First-principles data

K₅CuAs₂ (P6₃/mmc) by r2SCAN+rVV10 → principal EFG component V_zz at the Cu site -9.01 ×10²¹ V/m², asymmetry parameter of the electric field gradient at Cu 0.00, magnitude of the Cu quadrupole coupling constant 47.9 MHz, highest nuclear quadrupole resonance frequency of copper 24.0 MHz, principal EFG component V_zz at the As site 0.37 ×10²¹ V/m², asymmetry parameter of the electric field gradient at As 0.00
Mg₅IrAu (P4/mmm) by r2SCAN → electronic density of states at the Fermi level N(E_F) 0.35 per eV per atom